bcc Mo symmetric tilt Σ9 (114)/[1-10] GB with V solute, one segregated atom for every 0.84 nm² of boundary; PBEsol (remark: the same calculation in r2SCAN missed its lab check); lowest segregation energy, referenced to a substitutional site in bulk Mo (negative values favour segregation): -0.12 eV